## ordered Hg0.5Zn0.5Te (Pna2_1, orthorhombic), (010)-oriented surface, thickness t = 8.9 Å
PBEsol results
electron affinity χ: 3.82 eV

## Cs2HfCl4Br2 (C2/m, monoclinic), (100)-oriented surface, thickness t = 12.7 Å
PBEsol results
electron affinity χ: 2.39 eV

## VTeSe4 (C2/m, monoclinic), sheet, 2 layers thick
HSEsol results
remark: doubtful
electron affinity χ: 5.53 eV

## rocksalt gallium(III) nitride, (110)-oriented surface, thickness t = 10.5 Å
r2SCAN results
electron affinity χ: 4.80 eV
experiment: GaN (P63mc): electron affinity = 4.1 eV